{"formula": "HgZn2S2Te", "sg": "Imm2", "xc": "PET-MAD-S 1.6 (machine-learned potential)", "bulk modulus [GPa]": 58}
{"formula": "LaTlSeTe", "sg": "R3m", "xc": "PET-MAD-S 1.6 (machine-learned potential)", "energy of formation [eV per atom]": -1.5}
{"formula": "Y4Cu2ZnGa", "sg": "R-3m", "case": "neutral Y vacancy (next to 4 Cu, 3 Ga and 1 Zn), 32-atom cell", "xc": "r2SCAN", "density of states within about 0.4 eV of the Fermi level [states/eV per atom]": 0.692}
{"formula": "TiRu3Al2", "sg": "P4/mmm", "xc": "optB88-vdW", "density of states within about 0.4 eV of the Fermi level [states/eV per atom]": 0.615}
{"formula": "Pt2Si3", "sg": "P6_3/mmc", "xc": "r2SCAN", "density of states within about 0.4 eV of the Fermi level [states/eV per atom]": 0.248}
{"formula": "SrRhGeSi2", "sg": "I4mm", "case": "neutral Rh vacancy, 25-atom cell, from the pure elements", "xc": "r2SCAN+rVV10", "defect formation energy [eV]": 3.1}
{"formula": "W2Sn2Te5S3", "sg": "P1", "xc": "r2SCAN+rVV10", "density of states within about 0.4 eV of the Fermi level [states/eV per atom]": 0.395, "shear modulus (Hill average) [GPa]": 11.11, "Young's modulus (Hill average) [GPa]": 29.18, "highest zone-centre vibration of the computed cell [cm⁻¹]": 327.9, "energy of mixing from WSnTe4 and WSnS4 in the Cm structure [meV/atom]": -1.128, "Poisson's ratio (Hill average)": 0.313}
{"formula": "K2NaInBr4", "sg": "P2/m", "case": "neutral O in an interstitial position, 32-atom simulation cell, with respect to the elemental phases", "xc": "r2SCAN+D3(BJ)", "defect formation energy [eV]": -0.6}